DFT results

Crystal; Symmetry; Method; Computed bandgap [eV]
La-Mg-Rh compound La2MgRh2; No. 71; DFT-r2SCAN; 0.00
cesium lead neptunium sulfide (Cs2Pb2NpS6); No. 12; r²SCAN+rVV10; 1.11